Simulation summary

## La<sub>8</sub>IrSe<sub>4</sub>S<sub>3</sub> (0001) (R-3m), terminated by 4 La, with IrS<sub>3</sub> beneath and, on the other side, terminated by 4 Se, with 4 La beneath
r2SCAN+rVV10 results
avg. surface energy γ<sub>s</sub>: 1.47 J/m2
isotropic part of the mean tensile surface stress: -0.3 N/m

## Nb<sub>4</sub>NiP (100) (P4/mcc), P-terminated, with Nb beneath and, on the other side, Nb-terminated, with Nb and Ni beneath
DFT-r2SCAN results
avg. surface energy γ<sub>s</sub>: 2.59 J/m2
isotropic part of the mean tensile surface stress: 2.8 N/m

## Zr<sub>6</sub>Ru<sub>7</sub>Al<sub>16</sub> (100) (Fm-3m), terminated by 4 Al, with 4 Al and Zr beneath and, on the other side, Zr<sub>4</sub>Ru<sub>3</sub>-terminated, with 4 Al beneath
DFT-r2SCAN results
avg. surface energy γ<sub>s</sub>: 2.10 J/m2
isotropic part of the mean tensile surface stress: 1.8 N/m

## SrPtGe (P213), (111) surface, ending in Pt over 3 Ge and, on the other side, ending in Sr over Ge
DFT-r2SCAN results
avg. surface energy γ<sub>s</sub>: 1.11 J/m2
isotropic part of the mean tensile surface stress: 0.3 N/m

## Ba5Cr5O14 (P-3m1), (01-11) surface, ending in Ba over Ba and O and, on the other side, ending in Ba over O
DFT-r2SCAN results
avg. surface energy γ<sub>s</sub>: 0.89 J/m2
isotropic part of the mean tensile surface stress: 0.3 N/m

## La2Zn17 (R-3m), (11-20) surface, ending in half a plane of Zn over Zn and, on the other side, ending in half a plane of Zn over La2Zn5
DFT-r2SCAN results
avg. surface energy γ<sub>s</sub>: 1.21 J/m2
isotropic part of the mean tensile surface stress: 1.0 N/m

## Er6CoTe2 (Amm2), (011) surface, ending in Er over Te
r2SCAN+rVV10 results
avg. surface energy γ<sub>s</sub>: 0.86 J/m2
isotropic part of the mean tensile surface stress: -0.1 N/m

## alpha-VIr (Cmmm), (100) surface, ending in V over V and, on the other side, ending in 2 Ir over V
DFT-r2SCAN results
avg. surface energy γ<sub>s</sub>: 2.95 J/m2
isotropic part of the mean tensile surface stress: 2.4 N/m

## MgCu2-type SrAl<sub>2</sub> (110) (Fd-3m), Al-terminated, with SrAl beneath and, on the other side, SrAl-terminated, with Al beneath
DFT-r2SCAN results
avg. surface energy γ<sub>s</sub>: 0.96 J/m2
isotropic part of the mean tensile surface stress: 0.2 N/m

## PrIrIn<sub>5</sub> (001) (P4/mmm), PrIn-terminated, with 2 In beneath and, on the other side, terminated by 2 In, with Ir beneath
DFT-r2SCAN results
avg. surface energy γ<sub>s</sub>: 0.92 J/m2
isotropic part of the mean tensile surface stress: 1.2 N/m

## Mn<sub>3</sub>Sn<sub>2</sub>Ge (10-11) (P6/mmm), terminated by 2 Mn, with Sn beneath and, on the other side, Sn-terminated, with MnGe beneath
DFT-r2SCAN results
avg. surface energy γ<sub>s</sub>: 1.16 J/m2
isotropic part of the mean tensile surface stress: 0.1 N/m

## gamma2-Cr<sub>5</sub>Al<sub>8</sub> (10-11), terminated by 2 Al, with 2 Al and Al beneath and, on the other side, Al-terminated, with Al and 2 Cr beneath
DFT-r2SCAN results
avg. surface energy γ<sub>s</sub>: 1.36 J/m2
isotropic part of the mean tensile surface stress: 1.8 N/m

## Pb<sub>2</sub>Bi<sub>2</sub>Te<sub>5</sub> (10-11) (P-3m1), Te-terminated, with Te, Pb, Bi, Pb, Te and Te beneath and, on the other side, Te-terminated, with Bi and Te beneath
r2SCAN+rVV10 results
avg. surface energy γ<sub>s</sub>: 0.51 J/m2
isotropic part of the mean tensile surface stress: 0.5 N/m

## W<sub>2</sub>MnB<sub>2</sub> (110) (P4/mbm), terminated by half a plane of B, with W beneath and, on the other side, terminated by half a plane of B, with W<sub>2</sub>B<sub>2</sub> beneath
DFT-r2SCAN results
avg. surface energy γ<sub>s</sub>: 3.56 J/m2
isotropic part of the mean tensile surface stress: 3.3 N/m

## SrPt<sub>2</sub>Al<sub>2</sub> (101) (I4/mmm), Sr-terminated, with Al beneath and, on the other side, Al-terminated, with Pt beneath
DFT-r2SCAN results
avg. surface energy γ<sub>s</sub>: 1.27 J/m2
isotropic part of the mean tensile surface stress: 1.0 N/m

## BaLuCuFeO<sub>5</sub> (103) (P4mm), O-terminated, with Cu, half a plane of O and LuO beneath and, on the other side, terminated by half a plane of O, with Ba, O and Fe beneath
r2SCAN+U results
avg. surface energy γ<sub>s</sub>: 1.03 J/m2
isotropic part of the mean tensile surface stress: 1.2 N/m

## Ba<sub>3</sub>Ga<sub>3</sub>Si (101) (Imm2), terminated by half a plane of Ba, with Ga, Ba and Si beneath and, on the other side, terminated by half a plane of Ba, with Ga, Ba and Ga beneath
DFT-r2SCAN results
avg. surface energy γ<sub>s</sub>: 0.70 J/m2
isotropic part of the mean tensile surface stress: 0.4 N/m

## Pd<sub>2</sub>ZrIn (100) (Fm-3m), terminated by 2 Pd, with ZrIn beneath and, on the other side, ZrIn-terminated, with 2 Pd beneath
DFT-r2SCAN results
avg. surface energy γ<sub>s</sub>: 1.74 J/m2
isotropic part of the mean tensile surface stress: 2.3 N/m

## Sr<sub>2</sub>Cu<sub>3</sub>O<sub>4</sub>Br<sub>2</sub> (112) (I4/mmm), Cu<sub>2</sub>O<sub>2</sub>-terminated, with Sr beneath and, on the other side, Sr-terminated, with CuO<sub>2</sub>Br<sub>2</sub> beneath
DFT-r2SCAN results
avg. surface energy γ<sub>s</sub>: 0.75 J/m2
isotropic part of the mean tensile surface stress: 1.3 N/m

## HfNi<sub>2</sub>Si<sub>2</sub> (101) (I4/mmm), Hf-terminated, with Ni beneath and, on the other side, Ni-terminated, with Si beneath
DFT-r2SCAN results
avg. surface energy γ<sub>s</sub>: 2.37 J/m2
isotropic part of the mean tensile surface stress: 0.8 N/m

## Ti8ON7 (Fm-3m), (311) surface, ending in Ti (out of 3 Ti) over Ti and, on the other side, ending in 2 Ti (out of 3 Ti) over 4 N
DFT-r2SCAN results
avg. surface energy γ<sub>s</sub>: 2.60 J/m2
isotropic part of the mean tensile surface stress: 1.3 N/m

## Sr<sub>2</sub>HfGeO<sub>6</sub> (001) (P4/mmm), SrO-terminated, with GeO<sub>2</sub> beneath and, on the other side, HfO<sub>2</sub>-terminated, with SrO beneath
DFT-r2SCAN results
avg. surface energy γ<sub>s</sub>: 1.17 J/m2
occupied surface-state level above the bulk VBM: 0.61 eV
isotropic part of the mean tensile surface stress: 1.7 N/m

## Ta3W (Cmmm), (111) surface, ending in Ta over Ta and Ta and, on the other side, ending in W over Ta
DFT-r2SCAN results
avg. surface energy γ<sub>s</sub>: 3.03 J/m2
isotropic part of the mean tensile surface stress: 3.2 N/m

## Ba<sub>5</sub>Mg<sub>2</sub> (010) (Ibam), Ba-terminated, with Ba and Mg beneath and, on the other side, Ba-terminated, with Mg beneath
DFT-r2SCAN results
avg. surface energy γ<sub>s</sub>: 0.39 J/m2
isotropic part of the mean tensile surface stress: 0.3 N/m